DFT results

Li3Sb (Fm-3m)
functional: DFT (PBEsol)
compression modulus: 34 GPa

WMoS4 (P-3m1, #164)
functional: GFN1-xTB (tight binding)
remark: doubtful: it relaxed to a cell whose proportions differ from the given one's by over 8%
compression modulus: 59 GPa

NbMo (Pm-3m, #221)
functional: DFT (r2SCAN)
compression modulus: 226 GPa

NbMoAl6 (Cmmm, #65)
functional: DFT (PBEsol)
compression modulus: 140 GPa

Ba2AlTaO6 (Fm-3m, #225), initial space group: Fm-3m
functional: DFT (PBEsol)
compression modulus: 176 GPa

MgZnSe2 (P3m1, #156)
functional: DFT-LDA
compression modulus: 59 GPa

face-centered cubic Ru
functional: DFT (PBEsol)
compression modulus: 345 GPa
observed: Ru (P63/mmc): bulk modulus 320.8 GPa (300 K)

CaZn5O6 (P31m, #157)
functional: rigid-ion Morse (force field)
compression modulus: 133 GPa

Mg2SnSiO6 (R3, #146)
functional: DFT (PBE)
compression modulus: 155 GPa

Pt3NiGeSi3 (Pm)
functional: PET-OMat-S (machine-learned potential)
compression modulus: 161 GPa

hcp Ag (P63/mmc)
functional: SCC-DFTB (tight binding)
compression modulus: 106 GPa
observed: Ag (Fm-3m): bulk modulus 105 GPa

HgZnS2 (P3m1, #156)
functional: Stillinger-Weber (force field)
compression modulus: 87 GPa

YAgSTe (Pmm2, #25)
functional: PET-OMat-S+D3(BJ) (machine-learned potential)
compression modulus: 48 GPa

wurtzite HgTe (P63mc)
functional: Stillinger-Weber (force field)
compression modulus: 42 GPa
observed: HgTe (4-coordinated): bulk modulus 42.3 GPa

SnSi7 (I-42m, #121)
functional: GFN1-xTB (tight binding)
compression modulus: 86 GPa

Hf2CSi (R-3m)
functional: PET-OMAD-S (machine-learned potential)
compression modulus: 156 GPa

InGaAlN3 (P3m1)
functional: DFT (PBEsol)
compression modulus: 169 GPa

Nb (Im-3m)
functional: DFT (r2SCAN)
compression modulus: 175 GPa
observed: bulk modulus 170.3 GPa (bcc)

cubic KMnF3
functional: DFT (r2SCAN)
remark: not the ground state
compression modulus: 75 GPa
observed: bulk modulus 64.89 GPa (cubic perovskite, 298 K, adiabatic, from single-crystal elastic constants, ultrasonic pulse)

rock-salt TiN
functional: AM05
compression modulus: 304 GPa
observed: bulk modulus 318 GPa (rock-salt)

Al2AsSb (R3m)
functional: PBE+D3(BJ)
compression modulus: 61 GPa

K2CaNI (P4/mmm, #123)
functional: DFT (PBE)
compression modulus: 20 GPa

Pb2TiFeO6 (P4/mmm, #123)
functional: DFT (PBEsol)
compression modulus: 172 GPa

VTiCN (P4/mmm)
functional: DFT (PBEsol)
compression modulus: 305 GPa